CH3CHCH3 on Co/Si-terminated CoSi(100) by RPBE//rev-vdW-DF2 (remark: the same calculation in rev-vdW-DF2 missed its lab check) => formation energy relative to CH4(g) and H2(g) 2.38 eV
CHCHCHCH adsorbed on Si-terminated tetragonal MoSi2(112) by optB88-vdW//rev-vdW-DF2 (remark: the same calculation in rev-vdW-DF2 missed its lab check) => formation energy relative to CH4(g) and H2(g) 4.11 eV
fluorine-on-oxygen substitutional defect in amorphous indium-gallium-zinc oxide (In:Ga:Zn molar ratio of 4:2:3), O site originally coordinated by two Ga (1.89, 1.92 Å) and two In (2.29, 2.30 Å), Fermi level at the CBM, relative to ½F2 and ½O2 by DD-PBE0 (remark: a learned potential made the glass; not checked against measurements; one site in one model) => ΔEf (charge +1) -0.49 eV, ΔEf (charge -1) 0.95 eV
fluorine-on-oxygen substitutional defect in amorphous indium-gallium-zinc oxide (In:Ga:Zn molar ratio of 2:3:1), O site originally coordinated by two Ga (1.86, 2.06 Å) and two In (2.20, 2.23 Å), Fermi level at the CBM, relative to ½F2 and ½O2 by HSE06 (remark: a learned potential made the glass; not checked against measurements; one site in one model; includes a lasting rearrangement of the glass) => ΔEf (charge -1) 0.92 eV